{"formula": "CaNbS3", "sg": "Pm-3m, No. 221", "xc": "r2SCAN", "formation energy [eV/atom]": -1.4}
{"formula": "Ba2Mg4CoPt", "sg": "Pm, No. 6", "xc": "PBEsol", "formation energy [eV/atom]": -0.2}
{"formula": "La2FeAlSe6", "sg": "Fm-3m, No. 225", "xc": "PBEsol", "formation energy [eV/atom]": -1.0}
{"formula": "Sn8Si7C", "sg": "R3m", "xc": "BEEF-vdW", "formation energy [eV/atom]": 0.3}
{"formula": "Sn2OF2", "sg": "P42/nmc, No. 137", "xc": "LDA", "remark": "doubtful: it includes the strain energy of another functional's geometry", "formation energy [eV/atom]": -1.9}
{"formula": "Al5P2Bi3", "sg": "Imm2, No. 44", "xc": "MACE-MPA-0 (machine-learned potential)", "formation energy [eV/atom]": -0.1}
{"formula": "NbFeBC", "sg": "P4/nmm", "xc": "LDA", "remark": "doubtful: it includes the strain energy of another functional's geometry", "formation energy [eV/atom]": -0.3}
{"formula": "Ca2CdPt4Ge3", "sg": "P-4m2", "xc": "PBEsol", "formation energy [eV/atom]": -0.7}